Computed values

the gas-phase reaction InCl(OH)2 → InCl(OH) + OH was studied in a collision-limit estimate on CCSD(T)//PBE0-D3(BJ) (remark: not checked against measurements), where its upper bound on log10(k∞/s⁻¹) at 200 °C equals -20.0, its upper bound on log10(k∞/s⁻¹) at 300 °C equals -13.3 and its upper bound on log10(k∞/s⁻¹) at 400 °C equals -8.7.